DFT results

RPBE//rev-vdW-DF2 gives the reaction TiF4(g) + Si2Cl6(g) + 5 H2(g) → TiSi2(s) + 6 HCl(g) + 4 HF(g) (remark: this method missed its lab check, putting depositions too far uphill) an electronic reaction energy of 8.13 eV, a reaction free energy with each gas at 1 bar (200 °C) of 6.23 eV, a reaction free energy with each gas at 1 bar (300 °C) of 5.78 eV and a reaction free energy with each gas at 1 bar (400 °C) of 5.34 eV. optB88-vdW//rev-vdW-DF2 predicts that the reaction Ru(EtCp)(dmpd)(g) + 9 CH3OH(g) → Ru(s) + 9 CO(g) + 14 CH4(g) (dmpd: 2,4-dimethylpentadienyl) (remark: this method missed its lab check, putting depositions too far uphill) has an electronic reaction energy of -0.75 eV, a reaction free energy with each gas at 1 bar (200 °C) of -10.84 eV, a reaction free energy with each gas at 1 bar (300 °C) of -12.65 eV and a reaction free energy with each gas at 1 bar (400 °C) of -14.43 eV. optB88-vdW//rev-vdW-DF2 gives the reaction Ti(N(CH3)2)3Cp(g) + 1/3 Si3H8(g) → TiSi(s) + 3 CH3NCH2(g) + 5/2 C2H4(g) + 1/3 H2(g) (remark: this method missed its lab check, putting depositions too far uphill) an electronic reaction energy of 4.23 eV, a reaction free energy with each gas at 1 bar (200 °C) of 0.66 eV, a reaction free energy with each gas at 1 bar (300 °C) of -0.04 eV and a reaction free energy with each gas at 1 bar (400 °C) of -0.72 eV. r2SCAN+rVV10//rev-vdW-DF2 gives the reaction Rh(C2H4)2Cp(g) + 5/2 N2H4(g) → Rh(s) + 2 C2H4(g) + 5 HCN(g) + 5 H2(g) (remark: this method missed its lab check, putting depositions too far uphill) an electronic reaction energy of 6.52 eV, a reaction free energy with each gas at 1 bar (200 °C) of -0.83 eV, a reaction free energy with each gas at 1 bar (300 °C) of -2.05 eV and a reaction free energy with each gas at 1 bar (400 °C) of -3.28 eV. r2SCAN+rVV10//rev-vdW-DF2 predicts that the reaction NiCp(NO)(g) + 22/5 O2(g) → Ni(s) + 4 CO2(g) + CO(g) + 17/10 H2(g) + 1/2 N2(g) + 4/5 H2O(g) (remark: this method missed its lab check, putting depositions too far uphill) has an electronic reaction energy of -18.89 eV, a reaction free energy with each gas at 1 bar (200 °C) of -20.68 eV, a reaction free energy with each gas at 1 bar (300 °C) of -21.01 eV and a reaction free energy with each gas at 1 bar (400 °C) of -21.34 eV. optB88-vdW//rev-vdW-DF2 gives the reaction 5 Mo(C6H6)2(g) + 3 SiCl4(g) + 6 H2(g) → Mo5Si3(s) + 10 C6H6(g) + 12 HCl(g) (remark: this method missed its lab check, putting depositions too far uphill) an electronic reaction energy of -1.10 eV, a reaction free energy with each gas at 1 bar (200 °C) of -7.30 eV, a reaction free energy with each gas at 1 bar (300 °C) of -8.60 eV and a reaction free energy with each gas at 1 bar (400 °C) of -9.88 eV. rev-vdW-DF2 predicts that ZrSi2 deposition via ZrF4(g) + 3 SiH3CH3(g) → ZrSi2(s) + SiF4(g) + 3 H2(g) + 3 CH4(g) (remark: this method missed its lab check, putting depositions too far uphill) has an electronic reaction energy of -1.94 eV, a reaction free energy with each gas at 1 bar (200 °C) of -2.98 eV, a reaction free energy with each gas at 1 bar (300 °C) of -3.21 eV and a reaction free energy with each gas at 1 bar (400 °C) of -3.45 eV. RPBE//rev-vdW-DF2 gives the reaction 2 Co(s) + SiH(CH3)3(g) → Co2Si(s) + 1/2 C(s) + 5/2 CH4(g) (remark: not checked against measurements) an electronic reaction energy of -1.54 eV, a reaction free energy with each gas at 1 bar (200 °C) of -2.24 eV, a reaction free energy with each gas at 1 bar (300 °C) of -2.39 eV and a reaction free energy with each gas at 1 bar (400 °C) of -2.53 eV. RPBE//rev-vdW-DF2 predicts that the reaction Cu(hfac)(cod)(g) + 3/2 [Al(N(CH3)2)3]2(g) + 7/2 H2(g) → CuAl2(s) + Al(N(CH3)2)2(hfac)(g) + cod(g) + 7 HN(CH3)2(g) (cod: 1,5-cyclooctadiene, hfac: hexafluoroacetylacetonate) (remark: this method missed its lab check, putting depositions too far uphill) has an electronic reaction energy of -0.74 eV, a reaction free energy with each gas at 1 bar (200 °C) of -3.46 eV, a reaction free energy with each gas at 1 bar (300 °C) of -4.12 eV and a reaction free energy with each gas at 1 bar (400 °C) of -4.76 eV. optB88-vdW//rev-vdW-DF2 predicts that the reaction Ru(C6H6)(chd)(g) + AlH3(N(CH3)3)(g) → RuAl(s) + C6H6(g) + 3/4 N(CH3)3(g) + 13/4 C2H4(g) + 1/4 HCN(g) (chd: 1,3-cyclohexadiene) (remark: this method missed its lab check, putting depositions too far uphill) has an electronic reaction energy of -0.88 eV, a reaction free energy with each gas at 1 bar (200 °C) of -3.42 eV, a reaction free energy with each gas at 1 bar (300 °C) of -3.94 eV and a reaction free energy with each gas at 1 bar (400 °C) of -4.46 eV. optB88-vdW//rev-vdW-DF2 predicts that the reaction 5 Ti(N(CH3)2)2Cl2(g) + 22 SiHCl3(g) → Ti5Si3(s) + 19 SiCl4(g) + 10 CH3NCH2(g) + 16 H2(g) (remark: this method missed its lab check, putting depositions too far uphill) has an electronic reaction energy of 18.53 eV, a reaction free energy with each gas at 1 bar (200 °C) of 7.31 eV, a reaction free energy with each gas at 1 bar (300 °C) of 5.43 eV and a reaction free energy with each gas at 1 bar (400 °C) of 3.54 eV. optB88-vdW//rev-vdW-DF2 predicts that the reaction Ni(iPr-amd)2(g) + 2 Al(CH3)2Cl(g) + 1/2 H2(g) → NiAl(s) + Al(CH3)Cl2(g) + 2 CH3CH(CH3)NC(CH3)NC(CH3)CH3(g) + 3 CH4(g) (iPr-amd: N,N'-diisopropylacetamidinate) (remark: this method missed its lab check, putting depositions too far uphill) has an electronic reaction energy of -2.07 eV, a reaction free energy with each gas at 1 bar (200 °C) of -3.80 eV, a reaction free energy with each gas at 1 bar (300 °C) of -4.14 eV and a reaction free energy with each gas at 1 bar (400 °C) of -4.47 eV. r2SCAN+rVV10//rev-vdW-DF2 predicts that the reaction 10 HfCp2Cl2(g) + 2 Si2Cl6(g) + 57/2 H2(g) → Hf5Si4(s) + 5 HfCl4(g) + 85/2 C2H2(g) + 15 CH4(g) + 12 HCl(g) (remark: this method missed its lab check, putting depositions too far uphill) has an electronic reaction energy of 102.59 eV, a reaction free energy with each gas at 1 bar (200 °C) of 70.91 eV, a reaction free energy with each gas at 1 bar (300 °C) of 64.51 eV and a reaction free energy with each gas at 1 bar (400 °C) of 58.15 eV. rev-vdW-DF2 predicts that the reaction Pt(MeCp)(CH3)3(g) + 4 chd(g) → Pt(s) + MeCpH(g) + 4 C6H6(g) + 2 H2(g) + 3 CH4(g) (MeCpH: 1-methylcyclopentadiene, chd: 1,3-cyclohexadiene) (remark: this method missed its lab check, putting depositions too far uphill) has an electronic reaction energy of -4.07 eV, a reaction free energy with each gas at 1 bar (200 °C) of -7.43 eV, a reaction free energy with each gas at 1 bar (300 °C) of -8.00 eV and a reaction free energy with each gas at 1 bar (400 °C) of -8.58 eV. optB88-vdW//rev-vdW-DF2 gives the reaction Cu(acac)2(g) → Cu(s) + 15/8 CH3CCH(g) + 2 CH2CO(g) + 3/8 CO2(g) + 5/4 H2O(g) (acac: acetylacetonate) (remark: this method missed its lab check, putting depositions too far uphill) an electronic reaction energy of 5.69 eV, a reaction free energy with each gas at 1 bar (200 °C) of 1.68 eV, a reaction free energy with each gas at 1 bar (300 °C) of 0.94 eV and a reaction free energy with each gas at 1 bar (400 °C) of 0.20 eV. RPBE//rev-vdW-DF2 gives the reaction 4 Ti(CH3)Cl3(g) → Ti(s) + 3 TiCl4(g) + 4 CH3(g) (remark: this method missed its lab check, putting depositions too far uphill) an electronic reaction energy of 6.77 eV, a reaction free energy with each gas at 1 bar (200 °C) of 4.70 eV, a reaction free energy with each gas at 1 bar (300 °C) of 4.33 eV and a reaction free energy with each gas at 1 bar (400 °C) of 3.96 eV. r2SCAN+rVV10//rev-vdW-DF2 gives the reaction Co(acac)2(g) + Si2H6(g) → CoSi2(s) + 6/5 CH2CCCCH2(g) + 4 CO(g) + 38/5 H2(g) (acac: acetylacetonate) (remark: this method missed its lab check, putting depositions too far uphill) an electronic reaction energy of 10.32 eV, a reaction free energy with each gas at 1 bar (200 °C) of 1.77 eV, a reaction free energy with each gas at 1 bar (300 °C) of 0.30 eV and a reaction free energy with each gas at 1 bar (400 °C) of -1.18 eV. r2SCAN+rVV10//rev-vdW-DF2 predicts that HfCl4(g) + 2 SiH4(g) → HfSi2(s) + 2 H2(g) + 4 HCl(g) (remark: this method missed its lab check, putting depositions too far uphill) has an electronic reaction energy of 3.73 eV, a reaction free energy with each gas at 1 bar (200 °C) of 2.05 eV, a reaction free energy with each gas at 1 bar (300 °C) of 1.72 eV and a reaction free energy with each gas at 1 bar (400 °C) of 1.38 eV. optB88-vdW//rev-vdW-DF2 predicts that the reaction WO2Cl2(g) + 1/2 CH3OH(g) → W(s) + 1/2 CO(g) + O2(g) + 2 HCl(g) (remark: this method missed its lab check, putting depositions too far uphill) has an electronic reaction energy of 6.66 eV, a reaction free energy with each gas at 1 bar (200 °C) of 5.20 eV, a reaction free energy with each gas at 1 bar (300 °C) of 4.94 eV and a reaction free energy with each gas at 1 bar (400 °C) of 4.68 eV. rev-vdW-DF2 predicts that the reaction Ir(acac)3(g) + 5/4 CH3OH(g) → Ir(s) + 4 CH3CHO(g) + 5/2 C2H4(g) + 13/4 CO(g) (acac: acetylacetonate) (remark: this method missed its lab check, putting depositions too far uphill) has an electronic reaction energy of 6.28 eV, a reaction free energy with each gas at 1 bar (200 °C) of -0.56 eV, a reaction free energy with each gas at 1 bar (300 °C) of -1.82 eV and a reaction free energy with each gas at 1 bar (400 °C) of -3.07 eV. rev-vdW-DF2 predicts that the reaction 9 MoO2Br2(g) + 13 SiCl4(g) + 26 H2(g) → Mo3Si(s) + 6 MoOBr3(g) + 12 SiO(g) + 52 HCl(g) (remark: this method missed its lab check, putting depositions too far uphill) has an electronic reaction energy of 56.84 eV, a reaction free energy with each gas at 1 bar (200 °C) of 38.45 eV, a reaction free energy with each gas at 1 bar (300 °C) of 34.68 eV and a reaction free energy with each gas at 1 bar (400 °C) of 30.97 eV. optB88-vdW//rev-vdW-DF2 gives the reaction 5 Ta(CH3)3Cl2(g) + 25/4 N2H4(g) → Ta5N6(s) + 13/4 N2(g) + 15 CH4(g) + 10 HCl(g) (remark: this method missed its lab check, putting depositions too far uphill) an electronic reaction energy of -19.41 eV, a reaction free energy with each gas at 1 bar (200 °C) of -29.77 eV, a reaction free energy with each gas at 1 bar (300 °C) of -31.55 eV and a reaction free energy with each gas at 1 bar (400 °C) of -33.32 eV. rev-vdW-DF2 gives the reaction Sc(Me-amd)Cp2(g) + 4 Al(CH3)3(g) → Al3Sc(s) + AlCp(g) + 19/2 C2H4(g) + 2 HCN(g) + 5 H2(g) (Me-amd: N,N'-dimethylacetamidinate) (remark: this method missed its lab check, putting depositions too far uphill) an electronic reaction energy of 13.12 eV, a reaction free energy with each gas at 1 bar (200 °C) of 4.70 eV, a reaction free energy with each gas at 1 bar (300 °C) of 3.19 eV and a reaction free energy with each gas at 1 bar (400 °C) of 1.71 eV. RPBE//rev-vdW-DF2 gives the reaction Mo(PhEt)2(g) + 32 H2O(g) → Mo(s) + 16 CO2(g) + 42 H2(g) (PhEt: ethylbenzene) (remark: this method missed its lab check, putting depositions too far uphill) an electronic reaction energy of 13.50 eV, a reaction free energy with each gas at 1 bar (200 °C) of -6.74 eV, a reaction free energy with each gas at 1 bar (300 °C) of -9.41 eV and a reaction free energy with each gas at 1 bar (400 °C) of -12.19 eV.